{"compound": "gallium mononitride", "system": "Os_Ga defect, charge +2, spin 1/2, about Cs symmetry, nucleus: Os with 4 N at 1.88 to 1.96 Å, part of the defect and with the most spin", "method": "PBEsol on HSE06 geometries", "remark": "transition-metal guests' couplings missed their lab check; much of the isotropic part may be the PAW potential's error; the PAW potential made test molecules' isotropic parts too large; the orbital term is left out, and may be large; the isotropic part lacks core polarization", "isotropic ¹⁸⁹Os hyperfine coupling a [MHz]": -142}